DFT results

* an O vacancy near the interface of SiO2 on relaxed Si0.5Ge0.5(001), 3.1 Å into the amorphous SiO2 from interface 1, at a site bonded to 2 Si: hybrid DFT (HSE06) (remark: one site in one model; shallow levels aren't counted) sole stable charge state within the Si0.5Ge0.5 band gap 0.00 e